Calculated properties

Calculations on cubic Gd3Au3Bi4 (space group I-43d) with r2SCAN+rVV10 yield a separation of the two highest valence bands in the VBM spin channel of 0.01 eV.
With HSE, we obtain for monoclinic RbNbOBr4 (space group C2) a calculated energy gap of 2.87 eV.
With r²SCAN, we obtain for WC-type chromium monocarbide an average QTAIM atomic volume of Cr of 7.7 Å^3 and an average QTAIM atomic volume of C of 8.7 Å^3.
With r2SCAN+rVV10, we obtain for TcCl2F5 (space group P-1) a V_zz at the Tc nucleus of 7.29 ×10²¹ V/m², a Tc quadrupolar asymmetry parameter η_Q of 0.43, a Tc NQCC (absolute value) of 22.7 MHz, a max. NQR freq. (Tc) of 3.73 MHz, a V_zz at the Cl nucleus of 54.3 ×10²¹ V/m² and a Cl quadrupolar asymmetry parameter η_Q of 0.06.